Relaxed structures from a DFT study of SiH3CH3 adsorbed on Si-terminated CoSi2(111) precovered with 3.4 (EtCp) per nm²

They can include metastable forms and reference structures, such as a clean host or a free molecule. Learned potentials proposed many of the starting structures, and made any amorphous part.

A slab (C36Co48H51Si97), relaxed in rev-vdW-DF2 with the first 72 atoms held:
232
Lattice="13.1029 0 0 -6.5515 11.3475 0 0 0 32.5" pbc="T T F"
Si 4.368 0 6
Si 10.919 0 6
Si 1.092 1.891 6
Si 7.643 1.891 6
Si -2.184 3.783 6
Si 4.368 3.783 6
Si 1.092 5.674 6
Si 7.643 5.674 6
Si -2.184 7.565 6
Si 4.368 7.565 6
Si -5.46 9.456 6
Si 1.092 9.456 6
Co 2.184 0 6.772
Co 8.735 0 6.772
Co -1.092 1.891 6.772
Co 5.46 1.891 6.772
Co 2.184 3.783 6.772
Co 8.735 3.783 6.772
Co -1.092 5.674 6.772
Co 5.459 5.674 6.772
Co -4.368 7.565 6.772
Co 2.184 7.565 6.772
Co -1.092 9.456 6.772
Co 5.459 9.456 6.772
Si 0 0 7.544
Si 6.551 0 7.544
Si 3.276 1.891 7.544
Si 9.827 1.891 7.544
Si 0 3.783 7.544
Si 6.551 3.783 7.544
Si -3.276 5.674 7.544
Si 3.276 5.674 7.544
Si 0 7.565 7.544
Si 6.551 7.565 7.544
Si -3.276 9.456 7.544
Si 3.276 9.456 7.544
Si 2.184 0 9.088
Si 8.735 0 9.088
Si -1.092 1.891 9.088
Si 5.46 1.891 9.088
Si 2.184 3.783 9.088
Si 8.735 3.783 9.088
Si -1.092 5.674 9.088
Si 5.459 5.674 9.088
Si -4.368 7.565 9.088
Si 2.184 7.565 9.088
Si -1.092 9.456 9.088
Si 5.459 9.456 9.088
Co 0 0 9.861
Co 6.551 0 9.861
Co 3.276 1.891 9.861
Co 9.827 1.891 9.861
Co 0 3.783 9.861
Co 6.551 3.783 9.861
Co -3.276 5.674 9.861
Co 3.276 5.674 9.861
Co 0 7.565 9.861
Co 6.551 7.565 9.861
Co -3.276 9.456 9.861
Co 3.276 9.456 9.861
Si 4.368 0 10.633
Si 10.919 0 10.633
Si 1.092 1.891 10.633
Si 7.643 1.891 10.633
Si -2.184 3.783 10.633
Si 4.368 3.783 10.633
Si 1.092 5.674 10.633
Si 7.643 5.674 10.633
Si -2.184 7.565 10.633
Si 4.368 7.565 10.633
Si -5.46 9.456 10.633
Si 1.092 9.456 10.633
Si 6.54 0.004 12.18
Si 13.076 0.004 12.186
Si 3.282 1.918 12.177
Si 9.826 1.88 12.166
Si 0.008 3.79 12.171
Si 6.555 3.762 12.184
Si 3.28 5.67 12.178
Si 9.81 5.676 12.18
Si 0.022 7.581 12.171
Si 6.546 7.57 12.171
Si 3.294 9.43 12.186
Si -3.285 9.477 12.161
Co 4.355 0.017 12.949
Co 1.097 1.893 12.932
Co 10.913 3.774 12.921
Co -2.177 7.58 12.919
Co 7.631 9.465 12.94
Co 7.655 1.86 12.963
Co 4.386 3.806 12.977
Co 1.105 5.681 12.955
Co 7.61 5.671 12.97
Co 4.386 7.537 12.97
Co 1.121 9.489 12.953
Co 4.332 11.338 12.975
Si -4.363 7.577 13.623
Si -1.09 9.47 13.643
Si 2.175 0.012 13.706
Si -1.088 1.894 13.663
Si 5.459 1.901 13.695
Si 2.181 3.789 13.7
Si 8.739 3.774 13.655
Si -1.087 5.678 13.655
Si 2.186 7.561 13.701
Si 5.457 9.448 13.701
Si 8.737 0.004 13.811
Si 5.447 5.675 13.816
Si -2.152 3.773 15.219
Si -2.13 7.585 15.222
Si -5.439 9.486 15.246
Si 4.286 0.015 15.267
Si 10.864 0.024 15.294
Si 1.127 1.88 15.265
Si 7.687 1.856 15.273
Si 4.354 3.839 15.318
Si 1.053 5.671 15.32
Si 7.571 5.701 15.276
Si 4.364 7.518 15.291
Si 1.129 9.496 15.264
Co -1.065 1.903 15.936
Co 8.724 3.791 15.924
Co -1.132 5.67 15.941
Co -4.33 7.571 15.874
Co -1.05 9.457 15.906
Co 5.463 1.919 15.966
Co 2.174 3.755 15.972
Co 2.16 7.59 15.974
Co 5.446 9.449 15.985
Co -4.417 11.344 16.082
Co 8.727 0.035 16.328
Co 5.438 5.717 16.283
Si 9.808 5.673 16.489
Si 6.416 0.005 16.562
Si 13.041 0.002 16.582
Si 6.576 3.755 16.62
Si 3.288 9.404 16.629
Si 6.66 7.666 16.725
Si -3.208 9.413 16.694
Si 3.314 1.935 16.8
Si 9.907 2.023 16.765
Si 0.026 3.78 16.835
Si -0.005 7.585 16.832
Si 3.102 5.669 16.853
C -1.707 5.676 17.922
C 5.589 6.406 18.206
C -4.437 11.249 18.152
C 8.577 0.787 18.276
C 5.996 4.989 18.362
H -2.719 5.617 18.424
H 7.558 1.14 18.45
C -0.923 4.481 18.497
H 4.611 6.768 18.514
C -1.033 6.93 18.48
C -3.581 10.022 18.516
C 2.439 10.763 18.499
C 2.915 1.133 18.588
H 1.565 5.6 18.575
H -1.724 7.778 18.622
C 9.711 1.674 18.712
H -1.57 3.618 18.715
H 5.229 4.289 18.707
C 6.729 7.253 18.687
H 1.697 9.982 18.698
H -5.416 11.205 18.66
C 2.639 5.753 18.786
H 2.32 1.874 19.148
C 7.276 5.037 19.088
H -4.132 9.233 19.051
H -0.463 1.609 19.204
H 5.594 2.083 19.197
H 9.465 2.606 19.238
H 2.565 7.987 19.197
H 6.493 8.185 19.215
C 3.725 10.821 19.197
C 4.096 0.595 19.321
C 10.692 0.77 19.337
C 7.683 6.326 19.301
C -2.426 10.586 19.254
H 7.796 4.144 19.435
H 3.101 3.637 19.463
H -3.482 7.212 19.539
H 4.278 9.94 19.523
C 2.844 7.001 19.565
C 3.132 4.697 19.701
C -0.317 5.075 19.718
C -0.423 6.432 19.744
H -1.634 9.964 19.68
C 11.943 1.256 19.994
C 5.09 1.49 19.989
C 8.82 6.774 20.163
H 6.687 0.022 20.291
H 6.381 10.679 20.304
H 0.148 4.473 20.503
H 9.839 4.862 20.502
H 4.545 2.233 20.601
H 11.703 2.156 20.591
H 0.662 8.081 20.575
C 3.4 6.711 20.781
H 8.458 7.616 20.781
C 12.639 0.226 20.877
C 6.13 0.784 20.858
C 3.58 5.268 20.856
C -0.123 7.363 20.876
H -1.031 7.98 21.032
C 9.396 5.691 21.075
H 0.45 0.651 21.317
H 6.863 1.504 21.253
H 5.827 8.106 21.278
H -4.481 9.758 21.519
H 3.401 8.682 21.606
H 5.653 0.284 21.714
H 4.01 4.737 21.709
H 8.612 5.274 21.726
H -2.91 6.103 21.71
H 5.431 11.241 21.697
C 3.768 7.675 21.869
H 1.168 6.078 22.067
C 0.26 6.684 22.187
C 5.277 7.733 22.153
H 5.675 6.734 22.391
H 2.925 0.479 22.453
H -0.547 6.02 22.535
H -1.617 9.514 22.634
H 3.246 7.386 22.8
Si -3.946 10.398 22.755
H 0.447 7.43 22.974
H 5.495 8.399 23.001
C -2.429 9.48 23.374
H -2.664 8.423 23.57
H -5.023 10.37 23.792
H -2.055 9.923 24.309

A slab (C36Co48H51Si97), relaxed in rev-vdW-DF2 with the first 72 atoms held:
232
Lattice="13.1029 0 0 -6.5515 11.3475 0 0 0 32.5" pbc="T T F"
Si 4.368 0 6
Si 10.919 0 6
Si 1.092 1.891 6
Si 7.643 1.891 6
Si -2.184 3.783 6
Si 4.368 3.783 6
Si 1.092 5.674 6
Si 7.643 5.674 6
Si -2.184 7.565 6
Si 4.368 7.565 6
Si -5.46 9.456 6
Si 1.092 9.456 6
Co 2.184 0 6.772
Co 8.735 0 6.772
Co -1.092 1.891 6.772
Co 5.46 1.891 6.772
Co 2.184 3.783 6.772
Co 8.735 3.783 6.772
Co -1.092 5.674 6.772
Co 5.459 5.674 6.772
Co -4.368 7.565 6.772
Co 2.184 7.565 6.772
Co -1.092 9.456 6.772
Co 5.459 9.456 6.772
Si 0 0 7.544
Si 6.551 0 7.544
Si 3.276 1.891 7.544
Si 9.827 1.891 7.544
Si 0 3.783 7.544
Si 6.551 3.783 7.544
Si -3.276 5.674 7.544
Si 3.276 5.674 7.544
Si 0 7.565 7.544
Si 6.551 7.565 7.544
Si -3.276 9.456 7.544
Si 3.276 9.456 7.544
Si 2.184 0 9.088
Si 8.735 0 9.088
Si -1.092 1.891 9.088
Si 5.46 1.891 9.088
Si 2.184 3.783 9.088
Si 8.735 3.783 9.088
Si -1.092 5.674 9.088
Si 5.459 5.674 9.088
Si -4.368 7.565 9.088
Si 2.184 7.565 9.088
Si -1.092 9.456 9.088
Si 5.459 9.456 9.088
Co 0 0 9.861
Co 6.551 0 9.861
Co 3.276 1.891 9.861
Co 9.827 1.891 9.861
Co 0 3.783 9.861
Co 6.551 3.783 9.861
Co -3.276 5.674 9.861
Co 3.276 5.674 9.861
Co 0 7.565 9.861
Co 6.551 7.565 9.861
Co -3.276 9.456 9.861
Co 3.276 9.456 9.861
Si 4.368 0 10.633
Si 10.919 0 10.633
Si 1.092 1.891 10.633
Si 7.643 1.891 10.633
Si -2.184 3.783 10.633
Si 4.368 3.783 10.633
Si 1.092 5.674 10.633
Si 7.643 5.674 10.633
Si -2.184 7.565 10.633
Si 4.368 7.565 10.633
Si -5.46 9.456 10.633
Si 1.092 9.456 10.633
Si 6.524 0.001 12.182
Si 3.29 1.92 12.18
Si 9.818 1.881 12.162
Si 0.01 3.78 12.169
Si 6.566 3.768 12.181
Si 3.28 5.681 12.176
Si 9.811 5.679 12.181
Si 0.018 7.579 12.172
Si 6.556 7.587 12.176
Si 3.284 9.428 12.18
Si -3.285 9.473 12.165
Si 6.519 11.344 12.182
Co 1.105 1.869 12.932
Co 10.912 3.773 12.916
Co 1.102 5.678 12.946
Co -2.181 7.585 12.919
Co 1.11 9.484 12.948
Co 4.331 0.016 12.969
Co 7.649 1.859 12.963
Co 4.395 3.814 12.954
Co 7.614 5.68 12.964
Co 4.387 7.544 12.967
Co -5.459 9.488 12.974
Co 4.324 11.331 12.962
Si 12.008 1.886 13.634
Si -4.36 7.58 13.649
Si 5.456 1.904 13.69
Si 2.185 3.789 13.668
Si 8.736 3.776 13.656
Si -1.089 5.678 13.657
Si 2.183 7.561 13.706
Si -1.09 9.466 13.669
Si 5.456 9.451 13.7
Si 2.176 0.011 13.785
Si 5.459 5.687 13.805
Si 2.176 11.344 13.795
Si 1.115 1.876 15.237
Si -2.163 3.785 15.213
Si -2.118 7.573 15.223
Si 10.849 0.013 15.27
Si 7.684 1.855 15.27
Si 4.371 3.863 15.27
Si 1.047 5.683 15.308
Si 7.588 5.715 15.274
Si 4.369 7.514 15.289
Si -5.413 9.496 15.289
Si 1.133 9.479 15.255
Si -2.242 11.32 15.278
Co -1.067 1.907 15.897
Co 2.174 3.763 15.93
Co 8.722 3.789 15.927
Co -4.31 7.585 15.907
Co 5.449 1.91 15.966
Co -1.133 5.671 15.954
Co 2.166 7.584 15.986
Co -1.03 9.431 15.952
Co 5.453 9.442 15.975
Co 2.167 0.01 16.265
Co 8.724 0.025 16.31
Co 5.442 5.712 16.273
Si 12.984 0.011 16.533
Si 9.807 5.675 16.517
Si 6.427 0.002 16.561
Si 3.29 1.968 16.608
Si 6.574 3.748 16.611
Si 3.293 9.396 16.631
Si 9.912 2.01 16.745
Si 6.666 7.66 16.743
Si 0.033 3.763 16.786
Si 3.102 5.653 16.838
Si -3.171 9.376 16.773
Si 0.016 7.555 16.901
C -1.669 5.622 17.939
C 5.572 6.381 18.199
C -4.548 10.764 18.227
C 8.595 0.755 18.261
C 5.972 4.958 18.343
C 2.46 0.799 18.387
H -2.688 5.553 18.43
H 7.581 1.115 18.454
C -0.916 4.384 18.461
H 1.554 5.516 18.536
H 4.592 6.739 18.505
H -5.566 10.471 18.507
C 2.444 10.722 18.475
H 1.725 1.584 18.599
H -1.581 3.523 18.623
C -0.976 6.833 18.57
C 9.745 1.626 18.692
H 5.201 4.256 18.677
C 6.708 7.222 18.703
C -3.43 9.873 18.689
H 1.697 9.947 18.678
C 2.627 5.64 18.769
H -1.654 7.683 18.753
C 3.734 0.727 19.118
H -0.413 1.468 19.144
C 7.245 4.997 19.083
H 9.513 2.554 19.231
H -0.534 9.84 19.222
C 3.731 10.763 19.173
C 10.72 0.706 19.306
C 7.654 6.28 19.313
H 2.583 7.857 19.271
H 6.463 8.139 19.256
H -3.705 8.986 19.266
C -2.434 10.777 19.292
H 4.306 1.6 19.432
H 3.023 3.485 19.372
H 7.762 4.098 19.419
H 4.27 9.874 19.501
C 3.088 4.537 19.646
C 2.844 6.851 19.6
H -3.48 7.079 19.55
C -0.313 4.894 19.714
C -0.387 6.248 19.815
C 11.989 1.165 19.949
C -1.211 10.281 19.983
H 6.403 0.832 20.211
C 8.801 6.696 20.18
H 6.342 10.556 20.321
H 11.788 2.091 20.517
H 0.122 4.24 20.473
H 9.753 4.756 20.529
H -1.505 9.436 20.629
C 3.542 5.054 20.824
C 3.393 6.504 20.804
H 8.474 7.56 20.789
H 0.674 7.83 20.809
C -0.468 11.319 20.818
C 12.653 0.136 20.862
C -0.086 7.061 21.037
C 9.337 5.601 21.1
H 0.49 0.53 21.276
H -1.004 7.629 21.282
H 0.436 10.882 21.267
H 5.856 7.779 21.361
H 5.447 0.355 21.63
H 9.269 1.106 21.612
H 3.95 4.481 21.66
H -2.956 5.987 21.736
H 3.447 8.448 21.68
H 5.443 11.214 21.703
H 8.322 2.601 21.812
H 8.539 5.215 21.752
C 3.776 7.423 21.924
H 1.237 5.669 22.071
C 5.281 7.423 22.228
C 0.325 6.252 22.264
C 8.886 1.825 22.352
H -1.858 3.308 22.479
H 5.638 6.409 22.465
H -0.47 5.548 22.554
H 3.23 7.129 22.839
H 8.182 1.294 23.01
H 0.517 6.916 23.119
H 5.511 8.074 23.085
Si 10.282 2.576 23.357
H 11.037 1.509 24.081
H 9.752 3.543 24.364

A slab (C36Co48H51Si97), relaxed in rev-vdW-DF2 with the first 72 atoms held:
232
Lattice="13.1029 0 0 -6.5515 11.3475 0 0 0 32.5" pbc="T T F"
Si 4.368 0 6
Si 10.919 0 6
Si 1.092 1.891 6
Si 7.643 1.891 6
Si -2.184 3.783 6
Si 4.368 3.783 6
Si 1.092 5.674 6
Si 7.643 5.674 6
Si -2.184 7.565 6
Si 4.368 7.565 6
Si -5.46 9.456 6
Si 1.092 9.456 6
Co 2.184 0 6.772
Co 8.735 0 6.772
Co -1.092 1.891 6.772
Co 5.46 1.891 6.772
Co 2.184 3.783 6.772
Co 8.735 3.783 6.772
Co -1.092 5.674 6.772
Co 5.459 5.674 6.772
Co -4.368 7.565 6.772
Co 2.184 7.565 6.772
Co -1.092 9.456 6.772
Co 5.459 9.456 6.772
Si 0 0 7.544
Si 6.551 0 7.544
Si 3.276 1.891 7.544
Si 9.827 1.891 7.544
Si 0 3.783 7.544
Si 6.551 3.783 7.544
Si -3.276 5.674 7.544
Si 3.276 5.674 7.544
Si 0 7.565 7.544
Si 6.551 7.565 7.544
Si -3.276 9.456 7.544
Si 3.276 9.456 7.544
Si 2.184 0 9.088
Si 8.735 0 9.088
Si -1.092 1.891 9.088
Si 5.46 1.891 9.088
Si 2.184 3.783 9.088
Si 8.735 3.783 9.088
Si -1.092 5.674 9.088
Si 5.459 5.674 9.088
Si -4.368 7.565 9.088
Si 2.184 7.565 9.088
Si -1.092 9.456 9.088
Si 5.459 9.456 9.088
Co 0 0 9.861
Co 6.551 0 9.861
Co 3.276 1.891 9.861
Co 9.827 1.891 9.861
Co 0 3.783 9.861
Co 6.551 3.783 9.861
Co -3.276 5.674 9.861
Co 3.276 5.674 9.861
Co 0 7.565 9.861
Co 6.551 7.565 9.861
Co -3.276 9.456 9.861
Co 3.276 9.456 9.861
Si 4.368 0 10.633
Si 10.919 0 10.633
Si 1.092 1.891 10.633
Si 7.643 1.891 10.633
Si -2.184 3.783 10.633
Si 4.368 3.783 10.633
Si 1.092 5.674 10.633
Si 7.643 5.674 10.633
Si -2.184 7.565 10.633
Si 4.368 7.565 10.633
Si -5.46 9.456 10.633
Si 1.092 9.456 10.633
Si 6.542 0.004 12.18
Si 13.073 0.004 12.186
Si 3.284 1.919 12.177
Si 9.825 1.882 12.166
Si 0.006 3.793 12.17
Si 6.556 3.761 12.185
Si 3.28 5.67 12.178
Si 9.809 5.676 12.18
Si 0.022 7.583 12.172
Si 6.545 7.568 12.17
Si 3.293 9.43 12.186
Si -3.284 9.478 12.161
Co 4.359 0.018 12.946
Co 1.096 1.895 12.928
Co 10.913 3.776 12.922
Co -2.178 7.582 12.92
Co 7.629 9.464 12.935
Co 7.656 1.859 12.964
Co 4.387 3.806 12.979
Co 1.104 5.683 12.955
Co 7.609 5.67 12.97
Co 4.385 7.536 12.972
Co 1.12 9.49 12.955
Co 4.33 11.339 12.979
Si -4.365 7.577 13.619
Si -1.091 9.471 13.65
Si 2.177 0.012 13.693
Si -1.088 1.896 13.66
Si 5.459 1.901 13.7
Si 2.181 3.791 13.696
Si 8.738 3.774 13.658
Si -1.087 5.679 13.658
Si 2.185 7.563 13.702
Si 5.457 9.448 13.699
Si 8.735 0.004 13.817
Si 5.447 5.676 13.818
Si -2.152 3.775 15.221
Si -2.132 7.586 15.224
Si -5.44 9.482 15.238
Si 4.289 0.018 15.263
Si 10.858 0.028 15.298
Si 1.125 1.889 15.257
Si 7.684 1.855 15.277
Si 4.357 3.841 15.321
Si 1.049 5.675 15.319
Si 7.571 5.696 15.276
Si 4.364 7.518 15.295
Si 1.121 9.499 15.269
Co -1.063 1.903 15.933
Co 8.726 3.788 15.928
Co -1.135 5.673 15.946
Co -4.333 7.566 15.869
Co -1.058 9.46 15.917
Co 5.463 1.92 15.974
Co 2.173 3.761 15.966
Co 2.157 7.593 15.973
Co 5.444 9.453 15.982
Co 2.134 0.002 16.055
Co 8.722 0.036 16.342
Co 5.441 5.718 16.289
Si 9.805 5.671 16.494
Si 6.41 0.006 16.58
Si 13.051 0.002 16.567
Si 6.581 3.754 16.63
Si 3.285 9.405 16.626
Si 6.658 7.672 16.726
Si -3.223 9.414 16.686
Si 3.31 1.935 16.789
Si 9.91 2.021 16.767
Si 0.026 3.783 16.834
Si 3.103 5.673 16.849
Si -0.008 7.588 16.836
C -1.709 5.678 17.929
C -4.508 11.271 18.12
C 5.582 6.402 18.212
C 8.595 0.798 18.297
C 6.013 4.994 18.374
H -2.72 5.617 18.433
H 7.581 1.166 18.472
C -0.92 4.485 18.504
H 4.6 6.75 18.524
C -1.035 6.933 18.487
C -3.678 10.032 18.494
C 2.438 10.768 18.514
C 2.856 1.143 18.567
H 1.559 5.584 18.567
H -1.725 7.782 18.624
H -5.489 11.241 18.628
C 9.749 1.666 18.717
H -1.563 3.619 18.723
H 5.258 4.284 18.725
C 6.708 7.272 18.686
H 1.69 9.994 18.714
C 2.632 5.748 18.779
H -4.255 9.24 18.993
H -0.41 1.532 19.142
H 2.262 1.899 19.108
C 7.294 5.067 19.097
H 5.532 2.052 19.248
H 9.525 2.601 19.248
H 2.533 7.981 19.188
H 6.453 8.2 19.214
C 3.735 10.804 19.193
C 4.007 0.583 19.33
C 10.728 0.746 19.323
C 7.677 6.364 19.306
C -2.541 10.574 19.27
H 7.833 4.184 19.442
H 3.12 3.638 19.457
H -3.49 7.259 19.522
H 4.277 9.913 19.51
C 2.822 6.999 19.557
C 3.136 4.698 19.695
C -0.316 5.08 19.725
H -1.773 9.939 19.718
C -0.427 6.437 19.752
C 12.005 1.206 19.95
C 5.01 1.451 20.022
C 8.814 6.837 20.158
H 6.383 10.6 20.273
H 0.057 11.328 20.279
H 11.806 2.122 20.536
H 0.145 4.479 20.512
H 9.832 4.932 20.536
H 4.475 2.19 20.647
H 0.651 8.088 20.591
C 12.69 0.168 20.836
C 3.575 5.274 20.85
C 3.379 6.716 20.774
H 8.452 7.693 20.759
C 6.028 0.7 20.877
C -0.131 7.366 20.889
C 9.392 5.775 21.092
H -1.039 7.982 21.053
H 0.527 0.563 21.25
H 6.741 1.398 21.338
H 5.806 8.088 21.296
H 3.375 8.691 21.586
H 5.53 0.139 21.683
H 4.011 4.749 21.703
H -2.912 6.198 21.718
H 5.491 11.22 21.677
H 9.612 1.289 21.805
H 8.608 5.375 21.755
C 3.734 7.685 21.862
H 8.727 2.817 22.034
H 1.16 6.069 22.069
C 0.255 6.679 22.196
C 5.238 7.736 22.169
H 5.624 6.74 22.432
H -1.429 3.503 22.47
H -0.551 6.015 22.544
C 9.305 2.037 22.552
H 3.196 7.405 22.785
H 0.449 7.42 22.985
H 5.447 8.416 23.009
H 8.636 1.543 23.272
Si 10.784 2.786 23.433
H 11.589 1.725 24.109
H 10.338 3.769 24.466

A slab (C36Co48H51Si97), relaxed in rev-vdW-DF2 with the first 72 atoms held:
232
Lattice="13.1029 0 0 -6.5515 11.3475 0 0 0 32.5" pbc="T T F"
Si 4.368 0 6
Si 10.919 0 6
Si 1.092 1.891 6
Si 7.643 1.891 6
Si -2.184 3.783 6
Si 4.368 3.783 6
Si 1.092 5.674 6
Si 7.643 5.674 6
Si -2.184 7.565 6
Si 4.368 7.565 6
Si -5.46 9.456 6
Si 1.092 9.456 6
Co 2.184 0 6.772
Co 8.735 0 6.772
Co -1.092 1.891 6.772
Co 5.46 1.891 6.772
Co 2.184 3.783 6.772
Co 8.735 3.783 6.772
Co -1.092 5.674 6.772
Co 5.459 5.674 6.772
Co -4.368 7.565 6.772
Co 2.184 7.565 6.772
Co -1.092 9.456 6.772
Co 5.459 9.456 6.772
Si 0 0 7.544
Si 6.551 0 7.544
Si 3.276 1.891 7.544
Si 9.827 1.891 7.544
Si 0 3.783 7.544
Si 6.551 3.783 7.544
Si -3.276 5.674 7.544
Si 3.276 5.674 7.544
Si 0 7.565 7.544
Si 6.551 7.565 7.544
Si -3.276 9.456 7.544
Si 3.276 9.456 7.544
Si 2.184 0 9.088
Si 8.735 0 9.088
Si -1.092 1.891 9.088
Si 5.46 1.891 9.088
Si 2.184 3.783 9.088
Si 8.735 3.783 9.088
Si -1.092 5.674 9.088
Si 5.459 5.674 9.088
Si -4.368 7.565 9.088
Si 2.184 7.565 9.088
Si -1.092 9.456 9.088
Si 5.459 9.456 9.088
Co 0 0 9.861
Co 6.551 0 9.861
Co 3.276 1.891 9.861
Co 9.827 1.891 9.861
Co 0 3.783 9.861
Co 6.551 3.783 9.861
Co -3.276 5.674 9.861
Co 3.276 5.674 9.861
Co 0 7.565 9.861
Co 6.551 7.565 9.861
Co -3.276 9.456 9.861
Co 3.276 9.456 9.861
Si 4.368 0 10.633
Si 10.919 0 10.633
Si 1.092 1.891 10.633
Si 7.643 1.891 10.633
Si -2.184 3.783 10.633
Si 4.368 3.783 10.633
Si 1.092 5.674 10.633
Si 7.643 5.674 10.633
Si -2.184 7.565 10.633
Si 4.368 7.565 10.633
Si -5.46 9.456 10.633
Si 1.092 9.456 10.633
Si 6.539 0.005 12.18
Si 13.075 0.005 12.186
Si 3.281 1.919 12.177
Si 9.825 1.883 12.166
Si 0.006 3.792 12.17
Si 6.555 3.764 12.184
Si 3.279 5.672 12.178
Si 9.808 5.678 12.18
Si 0.021 7.583 12.171
Si 6.545 7.571 12.171
Si 3.293 9.431 12.186
Si -3.286 9.478 12.162
Co 4.355 0.018 12.949
Co 1.096 1.895 12.931
Co 10.913 3.777 12.921
Co -2.178 7.582 12.919
Co 7.63 9.466 12.94
Co 7.655 1.861 12.961
Co 4.386 3.807 12.977
Co 1.104 5.683 12.954
Co 7.608 5.673 12.971
Co 4.385 7.538 12.97
Co 1.119 9.49 12.953
Co 4.331 11.34 12.975
Si -4.364 7.578 13.624
Si -1.091 9.471 13.647
Si 2.174 0.014 13.704
Si -1.089 1.896 13.662
Si 5.458 1.902 13.694
Si 2.18 3.791 13.698
Si 8.738 3.776 13.655
Si -1.088 5.68 13.657
Si 2.185 7.563 13.701
Si 5.456 9.45 13.7
Si 8.736 0.006 13.811
Si 5.445 5.678 13.816
Si -2.154 3.778 15.22
Si -2.134 7.589 15.223
Si -5.441 9.489 15.246
Si 4.284 0.019 15.267
Si 10.862 0.029 15.293
Si 1.124 1.885 15.263
Si 7.686 1.861 15.271
Si 4.352 3.843 15.318
Si 1.049 5.676 15.319
Si 7.569 5.705 15.277
Si 4.362 7.521 15.293
Si 1.123 9.499 15.264
Co -1.066 1.907 15.935
Co 8.723 3.796 15.924
Co -1.135 5.676 15.943
Co -4.333 7.575 15.875
Co -1.056 9.461 15.913
Co 5.463 1.923 15.964
Co 2.171 3.76 15.968
Co 2.157 7.595 15.973
Co 5.443 9.454 15.984
Co 2.132 0.004 16.078
Co 8.725 0.04 16.326
Co 5.434 5.72 16.285
Si 9.805 5.677 16.492
Si 6.414 0.009 16.562
Si 13.04 0.006 16.578
Si 6.576 3.758 16.62
Si 3.284 9.409 16.626
Si 6.656 7.672 16.726
Si -3.216 9.418 16.701
Si 3.314 1.94 16.792
Si 9.906 2.027 16.764
Si 0.024 3.785 16.835
Si -0.008 7.59 16.837
Si 3.098 5.673 16.852
C -1.709 5.682 17.925
C -4.451 11.275 18.148
C 5.578 6.405 18.209
C 8.581 0.794 18.275
H 7.563 1.151 18.447
C 5.994 4.992 18.365
H -2.721 5.622 18.427
C -0.924 4.487 18.5
H 4.598 6.763 18.52
C -1.036 6.936 18.487
C -3.611 10.04 18.52
C 2.435 10.767 18.494
C 2.914 1.153 18.581
H 1.557 5.587 18.572
H -1.727 7.784 18.626
C 9.718 1.675 18.712
H -1.571 3.623 18.716
H 5.232 4.287 18.71
C 6.713 7.261 18.685
H 1.69 9.989 18.694
H -5.431 11.247 18.655
C 2.629 5.754 18.783
H -4.174 9.255 19.047
H 2.325 1.902 19.139
C 7.275 5.048 19.088
H -0.46 1.605 19.193
H 5.618 2.057 19.167
H 9.476 2.607 19.24
H 2.523 7.989 19.181
H 6.471 8.19 19.217
C 3.723 10.818 19.191
C 4.088 0.603 19.317
C 10.697 0.765 19.331
C 7.674 6.34 19.299
C -2.455 10.593 19.263
H 7.802 4.159 19.434
H 3.12 3.649 19.474
H -3.491 7.228 19.523
H 4.271 9.933 19.514
C 2.816 7.01 19.555
C 3.134 4.71 19.705
C -0.322 5.08 19.723
H -1.674 9.963 19.696
C -0.431 6.437 19.752
C 11.954 1.24 19.984
C 5.108 1.483 19.97
C 8.812 6.799 20.154
H 6.691 0.001 20.256
H 6.377 10.65 20.257
H 0.139 4.477 20.509
H 9.835 4.893 20.517
H 11.722 2.132 20.597
H 4.59 2.249 20.578
H 0.645 8.086 20.597
C 12.657 0.194 20.844
C 6.138 0.757 20.833
C 3.372 6.734 20.775
H 8.452 7.649 20.762
C 3.571 5.293 20.858
C -0.139 7.364 20.891
C 9.388 5.728 21.079
H -1.047 7.98 21.052
H 6.874 1.466 21.243
H 0.482 0.602 21.27
H 5.775 8.166 21.27
H 3.339 8.709 21.589
H 5.657 0.24 21.677
H 4.006 4.774 21.715
H 8.603 5.315 21.732
H -2.923 6.149 21.714
H 5.462 11.208 21.673
H 3.001 0.97 21.904
C 3.721 7.709 21.859
H -4.816 9.571 21.999
H 1.153 6.075 22.079
C 5.228 7.79 22.146
C 0.242 6.678 22.199
H 5.64 6.8 22.391
H -2.436 9.467 22.426
H -0.564 6.009 22.54
H 3.2 7.417 22.789
C 2.889 0.578 22.925
Si -3.727 10.05 22.902
H 0.423 7.42 22.99
H 5.435 8.465 22.99
H 1.966 0.994 23.355
H 3.736 0.939 23.527
H -3.996 9.515 24.271
